Computed values

Task: estimate the rev-vdW-DF2//r2SCAN+rVV10 result for the reaction HfCl4 → HfCl3* + Cl* at a full inhibitor layer of C6H6 (bound by C6H6 → C6H6*; 2.5 per nm²), less one molecule per cell, on clean ruthenium (0001) surface (slab cell with a surface area of 1.57 nm²) (remark: not checked against measurements; the inhibitors move aside, over an unknown barrier).
Answer: ΔE_rxn (separated reactants → adsorbed products) -1.94 eV

Q: What does rev-vdW-DF2//r2SCAN+rVV10 give for the reaction [C4H9S]* + MoF6 → F* + [C4H9S]MoF5* at a full inhibitor layer of butanethiol (bound by BuSH → C4H9S* + ½ H2; 5.6 per nm²) on clean TiN(100) (slab cell with a surface area of 1.78 nm²) (remark: not checked against measurements; other bonds change too; the reference layer relaxed to a lower form)?
A: The reaction energy to the fully separated products, referenced to the separated reactants is 0.66 eV.

Task: estimate the r2SCAN+rVV10//rev-vdW-DF2 result for Cp(ads) → cyclo[CCHCHCHCH](ads) + H(ads) on CoAl(110) (Al/Co termination) (remark: not checked against measurements; the slab's lower magnetic state isn't used).
Answer: energy of reaction with all species adsorbed separately 0.30 eV

Q: What does rev-vdW-DF2 give for the elementary step CHCCCHCHC* → CHCHCCCH* + C* on NiSi(111) with mixed Ni/Si termination (remark: not checked against measurements; the surface itself rearranges)?
A: The energy of reaction with all species adsorbed separately is 0.08 eV.

Q: What does rev-vdW-DF2 give for Co/Si-terminated CoSi(100): SiH3OC(CH3)(CHC(CH3)(O))* -> SiH2OC(CH3)(CHC(CH3)(O))* + H* (remark: not checked against measurements; a lower, chelated state may have been missed)?
A: The energy of reaction with all species adsorbed separately is -0.45 eV.

Task: estimate the optB88-vdW//r2SCAN+rVV10 result for the reaction HfCp2Me2 → Hf(C5H5)2Me* + Me* (HfCp2Me2 = bis(cyclopentadienyl)dimethylhafnium) at a full inhibitor layer of 3-hexyne (bound by hexyne → C6H9* + ½ H2; 3.4 per nm²) on bare W(110) (1.48 nm² cell) (remark: not checked against measurements; a product has no bond to the surface, and might desorb).
Answer: ΔE_rxn (separated reactants → adsorbed products) 0.99 eV

Task: estimate the rev-vdW-DF2 result for *CH3NH → *CH3N + *H on theta-CuAl2(001) (Al-terminated) (remark: not checked against measurements).
Answer: energy of reaction with all species adsorbed separately -0.19 eV

Q: What does RPBE//rev-vdW-DF2 give for CCF3(a) → CCF2(a) + F(a) on the Ir(111) facet (remark: not checked against measurements)?
A: The energy of reaction with all species adsorbed separately is 0.61 eV.